First-principles data

[PBE0@PBE] α-PbO (space group P4/nmm), two-dimensional (2D) nanosheet, 1-layer-thick film: electron affinity χ = 1.5 eV
[optB88-vdW] beta-Si3N4 (space group P63/m), (0001) surface, 5.8 Å film: electron affinity χ = 4.1 eV [observed: Si3N4 (amorphous): electron affinity = 2 eV]
[HSE06@PBE] gamma-GaSe (space group R3m), sheet, 1 layer: electron affinity χ = 3.4 eV [observed: GaSe (phase not stated): electron affinity = 3.35 eV]
[optB88-vdW] ZrO2 (space group P42/nmc), (100) surface, 3.6 Å film: electron affinity χ = 3.1 eV [observed: ZrO2 (phase not stated): electron affinity = 2.07 eV]